Computed values

DD-PBE0 on HSE06 geometries run on 4H-silicon carbide, As-on-Si substitution paired with a Mg-on-Si substitution, 4H host, +1 charge state, spin-1 center at hexagonal and quasi-cubic Si sites, symmetry close to Cs (remark: such values missed their lab check; not corrected for spin contamination) finished: axial ZFS D_SS from the spin-spin interaction alone = 1563 MHz, spin-spin ZFS parameter abs(E_SS) = 175 MHz
PBEsol on HSE06 geometries run on carbon (space group Fd3̄m), Si on a lattice site paired with a C vacancy, 0 charge state, S = 1, nearly D3d (remark: such values missed their lab check; not corrected for spin contamination) finished: axial ZFS D_SS from the spin-spin interaction alone = 646 MHz, spin-spin ZFS parameter abs(E_SS) = 0.00 MHz